Computed values

* Cd$_2$SnSiP$_4$ (I$\bar{4}$), electron transport: HSE06 + SOC Seebeck coefficient α for a doping density of 1e+18/cm³ at 900 K -546 μV/K, Seebeck coefficient α for a doping density of 1e+19/cm³ at 900 K -360 μV/K, Seebeck coefficient α for a doping density of 1e+20/cm³ at 900 K -220 μV/K, Seebeck coefficient α for a doping density of 1e+21/cm³ at 900 K -116 μV/K
* BaPt$_2$S$_4$ (P2$_1$/m), holes in the valence band: r2SCAN + SOC (remark: The undoped crystal's own electrons and holes change the coefficient by 10 μV/K or more up to 10¹⁸ per cm³ at 900 K, and the second set's often at heavier doping and lower temperature too. Those values hang on the gap, and on giving electrons and holes the same relaxation time. r2SCAN usually makes a gap too narrow. HSE06 gives these bands a gap of 2.12 eV) Seebeck coefficient α for a doping density of 1e+18/cm³ at 900 K 757 μV/K, Seebeck coefficient α for a doping density of 1e+19/cm³ at 900 K 579 μV/K, Seebeck coefficient α for a doping density of 1e+20/cm³ at 900 K 381 μV/K, Seebeck coefficient α for a doping density of 1e+21/cm³ at 900 K 183 μV/K
* SrCa(O$_2$)$_2$ (C2), holes in the valence band: r2SCAN + SOC Seebeck coefficient α for a doping density of 1e+18/cm³ at 900 K 832 μV/K, Seebeck coefficient α for a doping density of 1e+19/cm³ at 900 K 634 μV/K, Seebeck coefficient α for a doping density of 1e+20/cm³ at 900 K 437 μV/K, Seebeck coefficient α for a doping density of 1e+21/cm³ at 900 K 252 μV/K
* Ga4AlSb5 (R3m), electrons: r2SCAN + SOC (remark: The undoped crystal's own electrons and holes change the coefficient by 10 μV/K or more up to 10¹⁸ per cm³ at 900 K, and the second set's often at heavier doping and lower temperature too. Those values hang on the gap, and on giving electrons and holes the same relaxation time. r2SCAN usually makes a gap too narrow. HSE06 gives these bands a gap of 0.76 eV) Seebeck coefficient α for a doping density of 1e+18/cm³ at 900 K -308 μV/K, Seebeck coefficient α for a doping density of 1e+19/cm³ at 900 K -329 μV/K, Seebeck coefficient α for a doping density of 1e+20/cm³ at 900 K -191 μV/K
* zirconium triselenide (P2$_1$/m), electron transport: HSE06 + SOC Seebeck coefficient α for a doping density of 1e+18/cm³ at 900 K -572 μV/K, Seebeck coefficient α for a doping density of 1e+19/cm³ at 900 K -483 μV/K, Seebeck coefficient α for a doping density of 1e+20/cm³ at 900 K -289 μV/K, Seebeck coefficient α for a doping density of 1e+21/cm³ at 900 K -125 μV/K
* TiRuIrGa (F$\bar{4}$3m), holes in the valence band: r2SCAN + SOC (remark: The undoped crystal's own electrons and holes change the coefficient by 10 μV/K or more up to 10¹⁹ per cm³ at 300 K, up to 10²⁰ at 600 K and up to 10²⁰ at 900 K, and the second set's often at heavier doping and lower temperature too. Those values hang on the gap, and on giving electrons and holes the same relaxation time. HSE06 gives these bands a gap of 0.52 eV) Seebeck coefficient α for a doping density of 1e+18/cm³ at 900 K 41 μV/K, Seebeck coefficient α for a doping density of 1e+19/cm³ at 900 K 46 μV/K, Seebeck coefficient α for a doping density of 1e+20/cm³ at 900 K 83 μV/K
* shannonite (dilead oxycarbonate), holes in the valence band: r2SCAN + SOC Seebeck coefficient α for a doping density of 1e+18/cm³ at 900 K 766 μV/K, Seebeck coefficient α for a doping density of 1e+19/cm³ at 900 K 568 μV/K, Seebeck coefficient α for a doping density of 1e+20/cm³ at 900 K 370 μV/K, Seebeck coefficient α for a doping density of 1e+21/cm³ at 900 K 174 μV/K
* InSnF3 (Cm), electrons: r2SCAN + SOC Seebeck coefficient α for a doping density of 1e+18/cm³ at 900 K -743 μV/K, Seebeck coefficient α for a doping density of 1e+19/cm³ at 900 K -545 μV/K, Seebeck coefficient α for a doping density of 1e+20/cm³ at 900 K -348 μV/K, Seebeck coefficient α for a doping density of 1e+21/cm³ at 900 K -161 μV/K
* KSbP2S6 (P21), electrons: r2SCAN + SOC Seebeck coefficient α for a doping density of 1e+18/cm³ at 900 K -736 μV/K, Seebeck coefficient α for a doping density of 1e+19/cm³ at 900 K -537 μV/K, Seebeck coefficient α for a doping density of 1e+20/cm³ at 900 K -338 μV/K, Seebeck coefficient α for a doping density of 1e+21/cm³ at 900 K -135 μV/K
* parakeldyshite (Na$_2$ZrSi$_2$O$_7$), electron transport: HSE06 + SOC Seebeck coefficient α for a doping density of 1e+18/cm³ at 900 K -626 μV/K, Seebeck coefficient α for a doping density of 1e+19/cm³ at 900 K -429 μV/K, Seebeck coefficient α for a doping density of 1e+20/cm³ at 900 K -239 μV/K, Seebeck coefficient α for a doping density of 1e+21/cm³ at 900 K -88 μV/K
* TiRuRhAl (F-43m), holes: r2SCAN + SOC (remark: The undoped crystal's own electrons and holes change the coefficient by 10 μV/K or more up to 10¹⁹ per cm³ at 300 K, up to 10²⁰ at 600 K and up to 10²⁰ at 900 K, and the second set's often at heavier doping and lower temperature too. Those values, of which some even have their sign reversed, hang on the gap, and on giving electrons and holes the same relaxation time. HSE06 gives these bands a gap of 0.45 eV) Seebeck coefficient α for a doping density of 1e+18/cm³ at 900 K 1 μV/K, Seebeck coefficient α for a doping density of 1e+19/cm³ at 900 K 8 μV/K, Seebeck coefficient α for a doping density of 1e+20/cm³ at 900 K 67 μV/K, Seebeck coefficient α for a doping density of 1e+21/cm³ at 900 K 80 μV/K
* Ba$_3$In$_2$O$_5$F$_2$ (I4/mmm), holes in the valence band: r2SCAN + SOC Seebeck coefficient α for a doping density of 1e+18/cm³ at 900 K 665 μV/K, Seebeck coefficient α for a doping density of 1e+19/cm³ at 900 K 467 μV/K, Seebeck coefficient α for a doping density of 1e+20/cm³ at 900 K 269 μV/K, Seebeck coefficient α for a doping density of 1e+21/cm³ at 900 K 85 μV/K